Calculated properties

tetragonal V$_{2}$WRh in P4/mmm by HSE06 hybrid DFT (remark: doubtful) -> mean carrier speed at the Fermi energy 3.062 10⁵ m/s